Simulation summary

formula; space group; system; functional; largest spin moment on one atom [μB]
FeNi₂ReO₆ (iron nickel rhenium oxide); R3; -; PBE+U; 4.160
VO₂ (vanadium oxide); Fd-3m; -; HSE06; 0.973
Ba₂GaFeO₄F₂; I4/mmm; at the lattice parameters of Ba₂ScGaO₄F₂; PBE; 3.780
Li2MnF6; P-31c; +3% uniaxial strain along [0001]; PBEsol+U; 2.858